Computed values

[HSE06] an N vacancy near the interface of Al2O3 on Al0.25Ga0.75N(0001), 0.9 Å into the Al0.25Ga0.75N from interface 2, the N face, (000-1), of Al0.25Ga0.75N against Al2O3, at a site bonded to 1 Al + 3 Ga (remark: one site in one model; this method missed its lab check): Franck–Condon (vertical) charge transition level, +1 → 0, above the Al₀.₂₅Ga₀.₇₅N valence band edge = 4.24 eV, reorganization energy in the final charge state, q = +1 → 0 = 0.58 eV, Franck–Condon (vertical) charge transition level, 0 → +1, above the Al₀.₂₅Ga₀.₇₅N valence band edge = 2.88 eV, reorganization energy in the final charge state, q = 0 → +1 = 0.77 eV, 1D configuration coordinate offset ΔQ, charge states +1/0 = 2.6 amu^½ Å
[LAK on r²SCAN geometries] amorphous In-Ga-Zn-O (In:Ga:Zn = 10:1:1), O atom (bonded to 2 In and 1 Ga; 3.69 Å from the defect) at an O vacancy (charge +2; the missing O was bonded to 2 In and 1 Ga; nearest metals Ga at 2.1 Å, In at 2.4 Å, In at 2.4 Å, Zn at 2.9 Å and In at 3.5 Å) (remark: such values missed their lab check; a learned potential made the glass): ¹⁷O NMR quadrupolar coupling parameter C_Q = 5.44 MHz
[HSE06] interstitial H in the Al₂O₃/Ge(001) interface region, 0.3 Å into the Ge from interface 2, the lower (001) face of Ge against Al2O3, bonded to 1 O at charge +1, bonded to 1 O at charge -1 (remark: one site in one model; one charge is only metastable; its rebonding leaves an atom further out short of a bond; the H stays a proton, with its electrons on the stack's own atoms; its depth differs with its charge; this method missed its lab check): trap energy ET − EV for the 0/-1 transition, referenced to the Ge valence band = -1.46 eV, separation of the Ge conduction-band bottom from the 0/-1 charge-state transition level, E_CBM − ε = 2.12 eV, 0/-1 CTL referenced to the VBM of amorphous Al₂O₃ = 0.80 eV, (0/-1) charge transition level below the CBM of amorphous Al₂O₃ = 4.64 eV
[HSE06] HfSiO4 [I41/amd], P on Si's site next to a vacancy of Si, charge 0, spin 1/2, about C1 symmetry, nucleus: Si with 4 O at 1.62 to 1.63 Å, 2.9 Å from the atom with the most spin (remark: the isotropic part lacks core polarization): ²⁹Si isotropic hf coupling (Axx + Ayy + Azz)/3 = -0.18 MHz, axial spin-dipolar term b of the ²⁹Si A-tensor (A∥ = a_iso + 2b) = -0.51 MHz
[HSE06 + one-dimensional multiphonon theory] ZrSiO4 [I41/amd], vacancy of O, net spin 1 μB at charge -1 and 0 μB at charge -2, in a metastable form at charge -1 (remark: the spin is unsure; a lower electronic state was found; the repulsion is overstated; such values missed their lab check badly, and real capture can be far faster): direct non-radiative multiphonon capture cross-section for electrons at 300 K, defect initially in charge state -1 = 1.9e-19 cm², direct non-radiative multiphonon capture cross-section for electrons at 150 K, defect initially in charge state -1 = 8.4e-21 cm², direct non-radiative multiphonon capture cross-section for electrons at 450 K, defect initially in charge state -1 = 8e-19 cm², electron capture coefficient Cn at 300 K by direct multiphonon capture, initial charge state -1 = 1e-12 cm³/s, local Arrhenius activation energy of the electron-capture cross-section σn at about 300 K, trap charge -1 before capture = 0.10 eV
[HSE06 on r²SCAN geometries] amorphous In-Ga-Zn-O (In:Ga:Zn = 1:3:6), O atom (bonded to 1 Ga and 2 Zn; 3.12 Å from the defect) at an O vacancy with one H 2.9 Å away (charge -1; as H on metal; the missing O was bonded to 1 Ga and 3 Zn; the metals nearest to the vacant site are Zn at 1.7 Å, Ga at 1.7 Å, Zn at 1.7 Å, Zn at 2.6 Å and Zn at 2.9 Å) (remark: such values missed their lab check; a learned potential made the glass; metals trap two of the electrons, and in HSE06 such forms are almost never as stable as charge +1): ¹⁷O NMR quadrupolar coupling parameter C_Q = 4.77 MHz
[B2GP-PLYP-D3(BJ)//ωB97X-D3(BJ)] gas-phase dissociative ionization e⁻ + MgCp(tBu) → Mg(tBu) + Cp⁺ + 2 e⁻ (remark: not checked against measurements): minimum energy thermochemically required for the reaction at 0 K = 11.76 eV
[HISS] N on O's site with added F near the interface of amorphous SiO2 on amorphous InGaZnO4 (model 2), 1.5 Å into the amorphous InGaZnO4 from interface 1 (remark: one site in one model; not checked against measurements): binding energy Eb referenced to an isolated F atom, positive for a bound state, with the defect charge unchanged at -1 = 4.40 eV, binding energy of F relative to a free F atom (positive if bound), Fermi level at the CBM of amorphous InGaZnO₄ = 4.38 eV
[r²SCAN+rVV10] hydroxylated (-111)-oriented monoclinic HfO₂ surface with 2.3 × 10¹⁴ terminal and 2.3 × 10¹⁴ bridging OH per cm², band of the Si-O stretch of O bonded to Hf and Si (one mode per cell) at the reacting site after the step O-H* + SiMe3Cl → O-SiMe3* + HCl, simulation cell of 1.3 nm² (remark: the product may have lower forms): avg. bond length (stretching bonds) = 1.636 Å, k∥ (Cartesian, interatomic, along the bond) = 24.1 eV/Å², contrib. of named motion to band = 58 %
[LAK on r²SCAN geometries] amorphous In-Ga-Zn-O (In:Ga:Zn = 4:1:1), Zn atom (bonded to 4 O; 3.00 Å from the defect) at an O vacancy (charge +2; the missing O was bonded to 2 In and 1 Ga; nearest metals In at 2.3 Å, Ga at 2.6 Å, In at 2.8 Å, Zn at 3.0 Å and In at 3.8 Å) (remark: such values missed their lab check; a learned potential made the glass): ⁶⁷Zn quadrupole coupling constant (C_Q) = -27.4 MHz
[r²SCAN+rVV10] bare Pd(111) surface, C atom (in CH3; bonded to 3 H, and to Pd of the surface; one of 2 alike) of reacted InMe3 (split into CH3In (on Pd) and 2 × CH3 (on Pd)), adsorbed at an areal density of 0.95/nm² (remark: other products may be lower): interatomic distance between bonded C and H atoms = 1.09 Å, adsorbate–surface C–Pd bond length = 2.03 Å, height h above the top non-H atom of the adsorbate-free slab = 2.2 Å
[PBEsol on HSE06 geometries] Si3N4 on Si(001), Si vacancy (charge -2; 9.3 Å into the Si from the interface; nearest its centre are Si at 1.2 Å, Si at 2.1 Å and Si at 2.1 Å) in a stack (remark: atoms' shifts narrowly missed their lab check; one small model of the interface): initial-state Si 2p XPS shift produced by the defect at a single atomic site 1.2 Å from its center = 0.41 eV, initial-state ΔBE(Si 2p) due to the defect (avg. of 2 atoms, 2.1 Å from defect center) = -0.56 eV, initial-state Si 2p XPS shift produced by the defect at a single atomic site 2.2 Å from its center = -0.66 eV, initial-state ΔBE(Si 2p) due to the defect (avg. of 2 atoms, 3.5 Å from defect center) = -0.51 eV, initial-state Si 2p core-electron binding energy shift (ΔCEBE) induced by the defect on one atom lying 3.6 Å from its centre, the lower in value of 2 classes at that radius = -0.72 eV, mean initial-state Si 2p core-electron binding energy shift (ΔCEBE) induced by the defect on 2 atoms lying 3.6 Å from its centre, the higher in value of 2 classes at that radius = -0.31 eV
[r²SCAN] SnS-type SiGeSeTe monolayer with an upper Si–Te sublayer and a lower Ge–Se sublayer, displacement switched to the zigzag direction, polar lattice kept (remark: not checked against measurements; the gap closes away from the polar form, so it's sensitive to the k-mesh): energy measured from that of the polar phase = 300.78 meV per 4-atom cell
[HISS] monoclinic O₂Zr, nitrogen on the oxygen site, oxygen site having 3 zirconium neighbours, mean distance 2.09 Å, excess of spin-up over spin-down worth 1 μB at charge +2 and 0 μB at charge +1, charge +1 relaxed to a metastable form (remark: it has rearranged away from the named sites; one charge is never the lowest (negative U); such values missed their lab check): free-to-bound emission linewidth at 0 K (electron capture in charge state +2) = 0.46 eV
[HSE06 ΔSCF on r²SCAN+rVV10 geometries] bare Ge(100), with buckled dimers (p(2×2)), N atom (bonded to H and 2 C) of intact adsorbed pyrrole, coverage 0.78 per nm² (remark: not checked against measurements; less sure, as electrons probably drifted into a level that the hole pulls down): core-level N 1s binding-energy shift (relative to N bonded to H and 2 C in gaseous pyrrole) = -0.68 eV
[DD-r²SCAN] rutile GeO₂, hydrogen in an interstitial position next to gallium on the germanium site, most stable geometry for each charge state (remark: not checked against measurements): relaxation volume in charge state 0 = 5.0 Å³, biaxial strain coefficient of the formation energy, (001) plane, tensile strain positive, charge state q = 0 = -118 meV/%, strain derivative of the defect formation energy for uniaxial stress along [100] (tensile strain positive), charge state 0, minimum over defect orientations = -68 meV/%, highest slope of formation energy vs. tensile strain among defect orientations, uniaxial stress along [100], charge 0 = 6 meV/%
[HSE06] rhombohedral GaInO₄Zn [R3m], barium on the zinc site: shortest Ba–O separation, defect charge +1 = 2.31 Å, displacement of Ba from the lattice site in charge state +1 = 0.33 Å
[PBE0-D3(BJ)//ωB97X-D3(BJ)] Ru(dmbd)(CO)₂(g) + H₂S(g) → RuH(dmbd)(SH)(CO)₂(g) (oxidative addition), dmbd: 2,3-dimethylbutadiene (remark: the same calculation in ωB97M-V missed its lab check on activation energies): ΔH‡(298 K) relative to separated reactants on the singlet surface = -40.4 kJ mol⁻¹
[r²SCAN+rVV10] SiO₂ (amorphous, OH coverage 4.1 nm⁻²), reaction O-H* + O-La(OH)2* → (O)2La(OH)* + H2O (condensation; following O-H* + LaCp3 → O-La(C5H5)2* + CpH and then O-La(C5H5)2* + H2O → O-La(C5H5)(OH)* + CpH and then O-La(C5H5)(OH)* + H2O → O-La(OH)2* + CpH; the grafted La is bonded to two O and three OH of the surface), simulation cell of area 1.45 nm² (remark: one patch of a glass that a learned potential made; the initial surface has a lower form): vacuum-aligned highest occupied eigenvalue of the initial slab = -7.19 eV, lowest unoccupied eigenvalue of the slab prior to the step (E_vac = 0) = -1.73 eV
[r²SCAN-D4//ωB97X-D3(BJ)] reactant complex of the gas-phase abstraction Ru(CH3)Cp(CO)2 + CH3 → Ru(CH2)Cp(CO)2 + CH4, doublet state (remark: not checked against measurements): ΔH(298 K) relative to separated reactants = -1.4 kJ mol⁻¹
[r²SCAN] tetragonal N₃Ta₄ [I4/mmm], interstitial hydrogen (Hᵢ) diffusion, H surrounded by 2 Ta and 2 N at the rate-determining saddle point for three-dimensional diffusion: closest H-Ta contact = 1.63 Å, closest H-N contact = 1.80 Å, distance from H to the nearest ideal N lattice site = 1.55 Å, hydrogen hopping distance = 5.30 Å
[r²SCAN+rVV10] one Co adatom on the Rh(111) surface biaxially compressed by 1.5% (remark: this method missed its lab check on metal adatoms; the slab's magnetism may be an artefact): ΔE_ads from the free atom (negative = exothermic) = -3.789 eV
[optB86b-vdW on r²SCAN geometries] Ni2Al3 [P-3m1], Zn on Al's site, the lowest of the inequivalent sites, rich limits set by the pure elements or spontaneous vacancies, ignoring other compounds (remark: not checked against measurements): dissolution energy of Zn from bulk Zn (Ni-rich) = -0.25 eV, dissolution energy of Zn from bulk Zn (Al-rich) = 0.78 eV
[PBEsol on r²SCAN+rVV10 geometries] shorted capacitor of wurtzite Al0.67Sc0.33N (0001) on Pt(111) and under Nb-ended NbN(111), 8 cation planes thick, ordered alloy with zigzag chains of the rarer cation, fcc Pt and rock-salt NbN strained to fit the film, abrupt single-domain model, polarized toward the top interface (remark: the same calculation in HSE06 missed its lab check; the top electrode is strained by up to 5.0%; a band edge is near the Fermi level in r2SCAN+rVV10, so carriers may spill into the film): n-type Schottky barrier with polarisation pointing away from the interface = 1.30 eV, n-type Schottky barrier with polarisation pointing towards the interface = 0.06 eV, Schottky barrier for holes ΦBp (P away from the contact) = 1.11 eV, hole SBH at the interface on the head side of the polarization vector = 2.36 eV